Simulation summary

DFT-r2SCAN gives wadeite-type potassium tetrasilicate a rigidity modulus of 64.6 GPa, a Young's modulus E of 160 GPa, a Poisson's ratio (μ) of 0.24, a mass per unit volume of 3.08 g/cm3, a bulk modulus B of 97.4 GPa and a universal anisotropy index (5G_V/G_R + K_V/K_R − 6) of 0.52. Measurements on K2Si4O9 (amorphous) find a shear modulus of 19.35 GPa and a Young's modulus of 48 GPa. Measurements on K2Si4O9 (phase not stated) find a density of 2.335 g/cm³. DFT-r2SCAN gives rubidium ozonide [P21/c, no. 14] a rigidity modulus of 9.5 GPa, a Young's modulus E of 24.6 GPa, a Poisson's ratio (μ) of 0.29, a mass per unit volume of 3.13 g/cm3, a bulk modulus B of 18.4 GPa and a universal anisotropy index (5G_V/G_R + K_V/K_R − 6) of 0.43. DFT-r2SCAN predicts that Sm2CdGe2 [P4/mbm, no. 127] has a rigidity modulus of 48.6 GPa, a Young's modulus E of 121 GPa, a Poisson's ratio (μ) of 0.24, a mass per unit volume of 7.91 g/cm3, a bulk modulus B of 77.1 GPa and a universal anisotropy index (5G_V/G_R + K_V/K_R − 6) of 0.95. DFT-r2SCAN gives Rh5AgGa4 [P4/mmm, no. 123] a rigidity modulus of 80.4 GPa, a Young's modulus E of 212 GPa, a Poisson's ratio (μ) of 0.32, a mass per unit volume of 10.7 g/cm3, a bulk modulus B of 192 GPa and a universal anisotropy index (5G_V/G_R + K_V/K_R − 6) of 0.05. r2SCAN+U predicts that NdCu3Fe4O12 [Im-3] has a rigidity modulus of 104 GPa, a Young's modulus E of 268 GPa, a Poisson's ratio (μ) of 0.29, a mass per unit volume of 6.15 g/cm3, a bulk modulus B of 209 GPa and a universal anisotropy index (5G_V/G_R + K_V/K_R − 6) of 0.00. DFT-r2SCAN gives Ni3Pt5 [P4/mmm, no. 123] a rigidity modulus of 98.5 GPa, a Young's modulus E of 260 GPa, a Poisson's ratio (μ) of 0.32, a mass per unit volume of 17.5 g/cm3, a bulk modulus B of 242 GPa and a universal anisotropy index (5G_V/G_R + K_V/K_R − 6) of 0.44. r2SCAN+rVV10 gives C4H12Cl2FeO4 [P21/c, no. 14] a rigidity modulus of 10.2 GPa, a Young's modulus E of 25.7 GPa, a Poisson's ratio (μ) of 0.26, a mass per unit volume of 1.90 g/cm3, a bulk modulus B of 14.9 GPa and a universal anisotropy index (5G_V/G_R + K_V/K_R − 6) of 1.6. r2SCAN+rVV10 gives Ba3Nb2S7 [I4/mmm] a rigidity modulus of 38.0 GPa, a Young's modulus E of 97.8 GPa, a Poisson's ratio (μ) of 0.29, a mass per unit volume of 4.62 g/cm3, a bulk modulus B of 76.7 GPa and a universal anisotropy index (5G_V/G_R + K_V/K_R − 6) of 0.46. DFT-r2SCAN gives NaLiB2N2H10 [P-1, no. 2] a rigidity modulus of 6.2 GPa, a Young's modulus E of 16.4 GPa, a Poisson's ratio (μ) of 0.33, a mass per unit volume of 1.07 g/cm3, a bulk modulus B of 14.8 GPa and a universal anisotropy index (5G_V/G_R + K_V/K_R − 6) of 3.9. r2SCAN+rVV10 gives CdC2O2N2H6I2 [P-1, no. 2] a rigidity modulus of 5.4 GPa, a Young's modulus E of 14.6 GPa, a Poisson's ratio (μ) of 0.35, a mass per unit volume of 3.37 g/cm3, a bulk modulus B of 14.4 GPa and a universal anisotropy index (5G_V/G_R + K_V/K_R − 6) of 15. DFT-r2SCAN predicts that BiMoO4F [C2/m, no. 12] has a rigidity modulus of 12.3 GPa, a Young's modulus E of 33.9 GPa, a Poisson's ratio (μ) of 0.38, a mass per unit volume of 5.21 g/cm3, a bulk modulus B of 41.3 GPa and a universal anisotropy index (5G_V/G_R + K_V/K_R − 6) of 38. r2SCAN+rVV10 gives ordered CaSe0.75S0.25 [P2/c, no. 13] a rigidity modulus of 38.8 GPa, a Young's modulus E of 94.6 GPa, a Poisson's ratio (μ) of 0.22, a mass per unit volume of 3.56 g/cm3, a bulk modulus B of 56.0 GPa and a universal anisotropy index (5G_V/G_R + K_V/K_R − 6) of 0.36.